Computed values

We ran r2SCAN on LiBiF6 (lithium hexafluorobismuthate) (R-3) and found that its highest infrared-active longitudinal optical mode frequency is 601 1/cm.